Ag2FO in No. 63 | r2SCAN meta-GGA | ρ_calc 7.26 g/cc | formation energy ΔEcp relative to the most competing phases 14 meV atom⁻¹ | E_coh per atom 3.01 eV/atom
CoCrErSi2 (110) in No. 67 | r2SCAN meta-GGA | work function 4.40 eV
Gd2IrO5 in No. 12 | r2SCAN meta-GGA | theoretical bandgap energy 0.15 eV
Co2CuIn2NiTi2 in No. 115 | GGA-PBEsol | bulk modulus B0 162 GPa